According to HSE06, free-standing InSe monolayer with an Al adatom (remark: the same atoms are lower as another defect; a carrier spreads over the cell; such sites, shapes and spins missed their lab check) has a net spin moment (charge 0) of 1 μB, a distance from the Al atom to its nearest neighbour, Se (charge 0) of 2.91 Å, a height of the Al atom above the sheet's outer atomic plane (charge 0) of 1.84 Å and a Bader charge of the Al atom (charge 0) of 0.77 e.
At the r2SCAN-D4//ωB97X-D3(BJ) level, the gas-phase ion-pair formation e⁻ + SiMe3(CH2tBu) → SiMe2(CH2tBu)⁺ + CH3⁻ + e⁻ (remark: not checked against measurements) shows a thermochemical threshold energy at 0 K of 9.67 eV.
According to one-shot HSE06 on r2SCAN+rVV10 orbitals and geometries, a free-standing (001) film of 7 cation layers cut from polar orthorhombic (Pca21) Hf0.5Zr0.5O2 (polar axis c, Hf and Zr in alternate planes, bare, faces named by its polarization as cut) (remark: not checked against measurements) has an energy of the crystal that it was cut from relative to the bulk monoclinic (P21/c) phase of 66.7 meV per cation.
At the CCSD(T)//ωB97X-D3(BJ) level, the reaction MnOF2(g) → MnF2(g) + O(g) (remark: not checked against measurements; some of this molecule's thresholds have a large triples correction; spin-contaminated) shows a bond dissociation energy at 0 K of 2.63 eV.